DFT results

* clean InP(001)-2×4 with mixed dimers, reaction GeH4(g) → GeH3* + H* (dissociative adsorption; GeH3 goes to the In atom and H to the P atom) at the two atoms of one dimer (bare In and bare P), 2.77 nm² cell: transition-state theory on r2SCAN+rVV10 (remark: this method missed its lab check on barriers) lg(r/s⁻¹) per vacant site for reaction from the gas phase at 400 °C and 1 Torr -0.7, lg(r/s⁻¹) per vacant site for reaction from the gas phase at 550 °C and 1 Torr 0.3, lg(r/s⁻¹) per vacant site for reaction from the gas phase at 700 °C and 1 Torr 1.0, log_10 k(400 °C) for barrier crossing by the adsorbed reactant (k in s⁻¹) 5.8, log_10 k(550 °C) for barrier crossing by the adsorbed reactant (k in s⁻¹) 7.0, log_10 k(700 °C) for barrier crossing by the adsorbed reactant (k in s⁻¹) 7.9
* amorphous-phase SiO2, θ(F) = 4.1 nm⁻², etch step (*O)SiF3 + CF3(g) → *O• + SiF3(CF3)(g) (CF3• breaking the last Si-O back bond, from the Si side; once the site has reacted with 1 HF), at a site where one Si atom starts bonded to F at 1.56, F at 1.56, F at 1.57, O at 1.60 Å, 1.45 nm² cell: transition-state theory on r2SCAN+rVV10 (remark: this method missed its lab check on barriers; one patch of a glass that a learned potential made; one site of one small amorphous model; semilocal DFT tends to lower or remove radicals' barriers; the products lie above the transition state; the surface is metastable, as it has a lower form) lg(r/s⁻¹) per free surface site at 25 °C, starting from the gas at a pressure of 1 Torr -41.0, lg(r/s⁻¹) per free surface site at 250 °C, starting from the gas at a pressure of 1 Torr -22.8, lg(r/s⁻¹) per free surface site at 600 °C, starting from the gas at a pressure of 1 Torr -12.9, base-10 logarithm of the forward rate constant in s⁻¹ at 25 °C, with the adsorbed state as the initial state -36.3, base-10 logarithm of the forward rate constant in s⁻¹ at 250 °C, with the adsorbed state as the initial state -15.8, base-10 logarithm of the forward rate constant in s⁻¹ at 600 °C, with the adsorbed state as the initial state -4.8
* β-ZrF4(-111), ligand transfer F* + SiCl3(CH3) → Cl* + SiFCl2(CH3), which hands Cl to a top Zr atom (originally bonded to 6 F), 1.80 nm² cell: transition-state theory on RPBE//r2SCAN+rVV10 (remark: r2SCAN+rVV10 missed its lab check on barriers) lg(r/s⁻¹) per free surface site at 150 °C, starting from the gas at a pressure of 1 Torr -16.3, lg(r/s⁻¹) per free surface site at 250 °C, starting from the gas at a pressure of 1 Torr -13.2, lg(r/s⁻¹) per free surface site at 350 °C, starting from the gas at a pressure of 1 Torr -11.0
* hydroxylated α-Al2O3(0001), with 15.3 bridging OH per nm², reaction O-H* + SbCl3 → O-SbCl2* + HCl (first ligand exchange), 1.37 nm² cell: transition-state theory on r2SCAN+rVV10 (remark: this method missed its lab check on barriers; a higher saddle may lie on the way) log rate (base 10, s⁻¹ per free site) with the gas at 1 Torr as the initial state, at 200 °C 2.3, log rate (base 10, s⁻¹ per free site) with the gas at 1 Torr as the initial state, at 300 °C 2.1, log rate (base 10, s⁻¹ per free site) with the gas at 1 Torr as the initial state, at 400 °C 2.0, base-10 logarithm of the rate constant (s⁻¹) at 100 °C, with the adsorbed state as the initial state 2.5, base-10 logarithm of the rate constant (s⁻¹) at 200 °C, with the adsorbed state as the initial state 4.6, base-10 logarithm of the rate constant (s⁻¹) at 300 °C, with the adsorbed state as the initial state 6.1
* Cl-covered Si(111), reaction SiH4(g) + Cl* → SiH3* + HCl(g) (exchange with a surface group; the two bonds swap partners) at a surface Si atom, 1.15 nm² cell: transition-state theory on rev-vdW-DF2//r2SCAN+rVV10 (remark: not checked against measurements; a lower path may exist) lg(r/s⁻¹) per vacant site for reaction from the gas phase at 400 °C and 1 Torr -24.4, lg(r/s⁻¹) per vacant site for reaction from the gas phase at 600 °C and 1 Torr -18.0, lg(r/s⁻¹) per vacant site for reaction from the gas phase at 800 °C and 1 Torr -14.0, lg(r/s⁻¹) per vacant site for reaction from the gas phase at 1000 °C and 1 Torr -11.2
* Ge(110) with a single fluorine atom chemisorbed on each first-layer germanium atom, etch step (*Ge)(*GeF)2GeF + H2O(g) → (*Ge)(*GeF)2Ge(OH) + HF(g) (H2O replacing F), 1.36 nm² cell: transition-state theory on RPBE//r2SCAN+rVV10 (remark: r2SCAN+rVV10 missed its lab check on barriers) log10 of the rate of passage through the TS in s⁻¹ per free site from the gas-phase reactant at 1 Torr and 25 °C -8.8, log10 of the rate of passage through the TS in s⁻¹ per free site from the gas-phase reactant at 1 Torr and 250 °C -4.5, log10 of the rate of passage through the TS in s⁻¹ per free site from the gas-phase reactant at 1 Torr and 600 °C -2.2
* otherwise H-terminated GaN(0001) slab with its in-plane lattice constants strained by −3.0%, reaction NH3(g) + CH3* → NH2* + CH4(g) (exchange with a surface group; the molecule's H atom bonds to the surface group's C atom, and the rest of the molecule stays on the surface) at a surface Ga atom, H on three top atoms in four, a neighbouring Ga bears H, 0.99 nm² cell: transition-state theory on rev-vdW-DF2//r2SCAN+rVV10 (remark: not checked against measurements) log rate (base 10, s⁻¹ per free site) with the gas at 1 Torr as the initial state, at 700 °C 3.3, log rate (base 10, s⁻¹ per free site) with the gas at 1 Torr as the initial state, at 900 °C 3.1, log rate (base 10, s⁻¹ per free site) with the gas at 1 Torr as the initial state, at 1100 °C 3.0, base-10 logarithm of the rate constant (s⁻¹) at 700 °C, with the adsorbed state as the initial state 6.2, base-10 logarithm of the rate constant (s⁻¹) at 900 °C, with the adsorbed state as the initial state 7.4, base-10 logarithm of the rate constant (s⁻¹) at 1100 °C, with the adsorbed state as the initial state 8.2
* ZrO2(-111) (monoclinic, fluorinated surface, 18.0 F/nm²), ligand transfer F* + SiCl4 → Cl* + SiFCl3, which hands Cl to a top Zr atom (originally bonded to 5 F and 3 O; already with 1 Cl in place of as many F), 1.33 nm² cell: transition-state theory on RPBE//r2SCAN+rVV10 (remark: r2SCAN+rVV10 missed its lab check on barriers; a higher saddle may lie on the way; the starting surface has a lower form; the surface is metastable, as it has a lower form) lg(r/s⁻¹) per free surface site at 150 °C, starting from the gas at a pressure of 1 Torr -30.5, lg(r/s⁻¹) per free surface site at 250 °C, starting from the gas at a pressure of 1 Torr -24.6, lg(r/s⁻¹) per free surface site at 350 °C, starting from the gas at a pressure of 1 Torr -20.6
* bare GaAs(110), reaction AlMe3 → AlMe2* + Me* (dissociative adsorption), 1.35 nm² cell: transition-state theory on rev-vdW-DF2//r2SCAN+rVV10 (remark: r2SCAN+rVV10 missed its lab check on barriers) log rate (base 10, s⁻¹ per free site) with the gas at 1 Torr as the initial state, at 400 °C 4.0, base-10 logarithm of the rate constant (s⁻¹) at 100 °C, with the adsorbed state as the initial state 9.5, base-10 logarithm of the rate constant (s⁻¹) at 200 °C, with the adsorbed state as the initial state 10.2, base-10 logarithm of the rate constant (s⁻¹) at 300 °C, with the adsorbed state as the initial state 10.7, base-10 logarithm of the rate constant (s⁻¹) at 400 °C, with the adsorbed state as the initial state 11.0
* bare Ta(110), etch step CH3F(g) → CH3 (on 3 Ta) + F (on 3 Ta) (CH3F breaking its C-F bond), 1.23 nm² cell: transition-state theory on RPBE//r2SCAN+rVV10 (remark: not checked against measurements) lg(r/s⁻¹) per free surface site at 25 °C, starting from the gas at a pressure of 1 Torr -8.4, lg(r/s⁻¹) per free surface site at 250 °C, starting from the gas at a pressure of 1 Torr -3.3, lg(r/s⁻¹) per free surface site at 600 °C, starting from the gas at a pressure of 1 Torr -0.4
* amorphous InGaZnO4 with a surface OH density of 6.9 nm⁻², reaction OH* + MeOH → OMe* + H2O (surface group's replacement), 1.16 nm² cell: transition-state theory on rev-vdW-DF2//r2SCAN+rVV10 (remark: not checked against measurements; one patch of a glass that a learned potential made; the barrier may be largely the molecule's release from another site; the products lie above the transition state) lg(r/s⁻¹) per vacant site for reaction from the gas phase at 100 °C and 1 Torr 3.2, lg(r/s⁻¹) per vacant site for reaction from the gas phase at 200 °C and 1 Torr 2.5, lg(r/s⁻¹) per vacant site for reaction from the gas phase at 300 °C and 1 Torr 2.0, lg(r/s⁻¹) per vacant site for reaction from the gas phase at 400 °C and 1 Torr 1.7, log_10 k(100 °C) for barrier crossing by the adsorbed reactant (k in s⁻¹) 3.5, log_10 k(200 °C) for barrier crossing by the adsorbed reactant (k in s⁻¹) 5.2
* Si(001)-(2×1):H, reaction GeH3SiH3(g) + H* → SiH3* + GeH4(g) (exchange with a surface group; the molecule's Si atom gives one of its own H atoms to the leaving group, and takes the surface's) at a surface Ge atom next to Si, 2.36 nm² cell: transition-state theory on HSE06-D3(BJ)//r2SCAN+rVV10 with a ωB97M-V cluster correction (remark: not checked against measurements) lg(r/s⁻¹) per vacant site for reaction from the gas phase at 400 °C and 1 Torr -9.8, lg(r/s⁻¹) per vacant site for reaction from the gas phase at 600 °C and 1 Torr -6.9, lg(r/s⁻¹) per vacant site for reaction from the gas phase at 800 °C and 1 Torr -5.0, lg(r/s⁻¹) per vacant site for reaction from the gas phase at 1000 °C and 1 Torr -3.7, log_10 k(400 °C) for barrier crossing by the adsorbed reactant (k in s⁻¹) -2.4, log_10 k(600 °C) for barrier crossing by the adsorbed reactant (k in s⁻¹) 1.2
* amorphous-phase GaF3, ligand transfer F* + SiCl2(CH3)2 → Cl* + SiFCl(CH3)2, which hands Cl to a top Ga atom (originally bonded to 5 F), 1.39 nm² cell: transition-state theory on RPBE//r2SCAN+rVV10 (remark: r2SCAN+rVV10 missed its lab check on barriers; one site of one small amorphous model) lg(r/s⁻¹) per free surface site at 150 °C, starting from the gas at a pressure of 1 Torr -7.8, lg(r/s⁻¹) per free surface site at 250 °C, starting from the gas at a pressure of 1 Torr -6.3, lg(r/s⁻¹) per free surface site at 350 °C, starting from the gas at a pressure of 1 Torr -5.2
* bare Cu(110) surface, etch step CH3F(g) → CH3 (on 2 Cu) + F (on 2 Cu) (CH3F breaking its C-F bond), 1.08 nm² cell: transition-state theory on RPBE//r2SCAN+rVV10 (remark: not checked against measurements; its electronic state is in doubt) lg(r/s⁻¹) per free surface site at 25 °C, starting from the gas at a pressure of 1 Torr -21.0, lg(r/s⁻¹) per free surface site at 250 °C, starting from the gas at a pressure of 1 Torr -10.3, lg(r/s⁻¹) per free surface site at 600 °C, starting from the gas at a pressure of 1 Torr -4.4
* β-Si3N4(0001) slab capped with 6.0 NH2/nm² and 6.0 NH/nm², etch step (*N)2Si(OH)2 + HF(g) → (*N)SiF(OH)2 + *NH (HF breaking the Si-N back bond; once the site has reacted with 1 H2O; the site also has a dative bond to *NH2), 1.50 nm² cell: transition-state theory on HSE06-D3(BJ)//r2SCAN+rVV10 (remark: r2SCAN+rVV10 missed its lab check on barriers; a higher saddle may lie on the way; a lower path may exist; includes the relief of any strain from the step before) log10 of the rate of passage through the TS in s⁻¹ per free site from the gas-phase reactant at 1 Torr and 250 °C -3.1, log10 of the rate of passage through the TS in s⁻¹ per free site from the gas-phase reactant at 1 Torr and 600 °C -0.8, log10 of the forward rate constant (s⁻¹) at 25 °C, starting from the adsorbed reactant -10.1, log10 of the forward rate constant (s⁻¹) at 250 °C, starting from the adsorbed reactant -0.4, log10 of the forward rate constant (s⁻¹) at 600 °C, starting from the adsorbed reactant 4.9
* otherwise H-terminated Si(001)-(2×1), reaction SiHCl3(g) → SiHCl2* + Cl* (dissociative adsorption; SiHCl2 goes to the P atom and Cl to the Si atom) at the two atoms of one dimer (bare Si and bare P), 2.36 nm² cell: transition-state theory on HSE06-D3(BJ)//r2SCAN+rVV10 with a ωB97M-V cluster correction (remark: r2SCAN+rVV10 missed its lab check on barriers) log rate (base 10, s⁻¹ per free site) with the gas at 1 Torr as the initial state, at 400 °C -1.3, log rate (base 10, s⁻¹ per free site) with the gas at 1 Torr as the initial state, at 600 °C -0.8, log rate (base 10, s⁻¹ per free site) with the gas at 1 Torr as the initial state, at 800 °C -0.4, log rate (base 10, s⁻¹ per free site) with the gas at 1 Torr as the initial state, at 1000 °C -0.1, base-10 logarithm of the rate constant (s⁻¹) at 400 °C, with the adsorbed state as the initial state 6.4, base-10 logarithm of the rate constant (s⁻¹) at 600 °C, with the adsorbed state as the initial state 7.6